First-principles data

DFT (r2SCAN) gives beta-pyrochlore CsOs2O6 (-1.5% equibiaxial strain in (001)) a ρ of 7.792 g/cm^3, a mean distance to the closest neighbouring atom of 2.040 Å, a minimum first-shell coordination distance d_min of Os of 1.900 Å, a distance from Os to its farthest first-shell neighbor of 1.913 Å and a (001) out-of-plane strain of 1.172 %.
DFT (r2SCAN) gives TaCd3 in Pm-3m, cubic (+1% equibiaxial strain in (001)) a ρ of 11.01 g/cm^3, a mean distance to the closest neighbouring atom of 3.013 Å, a minimum first-shell coordination distance d_min of Cd of 3.013 Å, a distance from Cd to its farthest first-shell neighbor of 3.045 Å and a (001) out-of-plane strain of -1.152 %.
DFT (PBE) gives CaTi4O8 in R-3m, rhombohedral a ρ of 3.462 g/cm^3, a mean distance to the closest neighbouring atom of 2.035 Å, a unit cell dimension a of 5.926 Å, a c lattice constant of 17.01 Å and an average of the 3 shortest interatomic distances from the O site of 2.017 Å.
Experiment gives Ni (fcc, Fm-3m) a density of 8.9 g/cm³ (298 K). DFT-LDA predicts that Ni in P63/mmc, hexagonal has a ρ of 9.705 g/cm^3, a mean distance to the closest neighbouring atom of 2.419 Å, a unit cell dimension a of 2.419 Å, a c lattice constant of 7.930 Å and an average of the 12 shortest interatomic distances from the Ni site of 2.422 Å.
DFT (PBEsol) predicts that Cu2ScGaO4 in P-3m1 has a ρ of 5.416 g/cm^3, a mean distance to the closest neighbouring atom of 1.879 Å, a unit cell dimension a of 3.087 Å, a c lattice constant of 11.36 Å and an average of the 6 shortest interatomic distances from the Sc site of 2.073 Å.
DFT (PBEsol) gives Pd2GeSi in P4/mmm, tetragonal a ρ of 8.819 g/cm^3, a mean distance to the closest neighbouring atom of 2.613 Å, a unit cell dimension a of 2.974 Å, a c lattice constant of 6.674 Å and an average of the 14 shortest interatomic distances from the Pd site of 2.865 Å.
DFT (PBE) gives InNa7O4 in Cmmm, orthorhombic a ρ of 2.633 g/cm^3, a mean distance to the closest neighbouring atom of 2.320 Å, a unit cell dimension a of 6.802 Å, a lattice parameter b of 9.280 Å, a c lattice constant of 6.789 Å and an average of the 2 shortest interatomic distances from the Na site of 2.385 Å.
DFT (PBEsol) gives PdAuIn4Sb4 in C222 a ρ of 8.526 g/cm^3, a mean distance to the closest neighbouring atom of 2.790 Å, a unit cell dimension a of 6.366 Å, a lattice parameter b of 11.83 Å, a c lattice constant of 6.465 Å and an average of the 4 shortest interatomic distances from the In site of 2.939 Å.
r2SCAN+D3(BJ) predicts that WMo2VS8 in Pm, monoclinic has a ρ of 5.299 g/cm^3, a mean distance to the closest neighbouring atom of 2.382 Å, a unit cell dimension a of 5.703 Å, a lattice parameter b of 3.190 Å, a c lattice constant of 11.83 Å and a β (conventional cell) of 95.78 deg.
DFT (r2SCAN) predicts that Ti3Nb2Cu5 in P3m1, trigonal has a ρ of 7.266 g/cm^3, a mean distance to the closest neighbouring atom of 2.642 Å, a unit cell dimension a of 2.758 Å, a c lattice constant of 22.45 Å and an average of the 12 shortest interatomic distances from the Nb site of 2.914 Å.
DFT (PBEsol) gives ZrWGe2 in Pmmn, orthorhombic a ρ of 10.48 g/cm^3, a mean distance to the closest neighbouring atom of 2.640 Å, a unit cell dimension a of 4.587 Å, a lattice parameter b of 5.901 Å, a c lattice constant of 4.919 Å and an average of the 10 shortest interatomic distances from the W site of 2.838 Å.
DFT (PBE) gives Cd5Ge3H in I4/mcm, tetragonal a ρ of 6.993 g/cm^3, a mean distance to the closest neighbouring atom of 2.443 Å, a unit cell dimension a of 7.173 Å, a c lattice constant of 14.42 Å and an average distance from the Cd site to its first coordination shell of 2.515 Å.